Computed values

crystal, symmetry, theory, result
LaFeTeO₆, "P3̄1c, No. 163", r2SCAN+U, field gradient Vzz (Te) 1.33 ×10²¹ V/m²; field gradient's asymmetry (Te) 0.00; field gradient Vzz (O) 9.52 ×10²¹ V/m²; field gradient's asymmetry (O) 0.45; quadrupole coupling size (O) 5.89 MHz; highest NQR line (O) 1.70 MHz
Ca₂Cu₂HfS₅, "C2/m, No. 12", r2SCAN, field gradient Vzz (Ca) 2.47 ×10²¹ V/m²; field gradient's asymmetry (Ca) 0.21; quadrupole coupling size (Ca) 2.43 MHz; highest NQR line (Ca) 0.519 MHz; field gradient Vzz (Cu) 2.18 ×10²¹ V/m²; field gradient's asymmetry (Cu) 0.41